{"compound": "zirconium silicon selenide (ZrSiSe)", "space_group": "P4/nmm", "system": "(001)-oriented surface", "method": "r2SCAN", "surface energy [J/m²]": 0.1}
{"compound": "La2Te", "space_group": "I4/mmm", "system": "(110)-oriented surface", "method": "r2SCAN+rVV10", "surface energy [J/m²]": 0.9}
{"compound": "Mg4Mn5Te3O18", "space_group": "P-1", "system": "(1-10)-oriented surface", "method": "r2SCAN", "surface energy [J/m²]": 0.9}
{"compound": "Zr5Sn4", "space_group": "P63/mcm", "system": "(0001) surface", "method": "r2SCAN", "surface energy [J/m²]": 1.5}
{"compound": "Sr3Mg2In9", "space_group": "Immm", "system": "(031)-oriented surface", "method": "r2SCAN", "surface energy [J/m²]": 0.7}
{"compound": "spinel CdSc2Se4", "system": "(310)-oriented surface", "method": "r2SCAN", "surface energy [J/m²]": 0.6}
{"compound": "MoCoP", "space_group": "Pnma", "system": "(012) surface", "method": "r2SCAN", "surface energy [J/m²]": 2.4}
{"compound": "Sr3MgTa2O9", "space_group": "P-3m1", "system": "(01-12) surface", "method": "r2SCAN", "surface energy [J/m²]": 1.2}
{"compound": "Pt3In2", "space_group": "P63/mmc", "system": "(10-12)-oriented surface", "method": "r2SCAN", "surface energy [J/m²]": 1.3}
{"compound": "La3Si", "space_group": "Pnma", "system": "(010) surface", "method": "PBEsol", "surface energy [J/m²]": 0.9}
{"compound": "Fe4Ga", "space_group": "I4/m", "system": "(310)-oriented surface", "method": "r2SCAN", "surface energy [J/m²]": 2.0}
{"compound": "Y2AlH2", "space_group": "I4/mmm", "system": "(102) surface", "method": "r2SCAN", "surface energy [J/m²]": 1.2}
{"compound": "Ca3Pd2Ga9", "space_group": "Immm", "system": "(011)-oriented surface", "method": "r2SCAN+rVV10", "surface energy [J/m²]": 1.2}
{"compound": "KPbP", "space_group": "P63mc", "system": "(10-16)-oriented surface", "method": "r2SCAN+rVV10", "remark": "perhaps lowered by a distortion", "surface energy [J/m²]": 0.6}
{"compound": "Ag2PbSe3", "space_group": "Cc", "system": "(112)-oriented surface", "method": "r2SCAN+rVV10", "remark": "perhaps lowered by a distortion", "surface energy [J/m²]": 0.4}
{"compound": "β-SDU", "system": "(22-1)-oriented surface", "method": "r2SCAN", "surface energy [J/m²]": 0.6}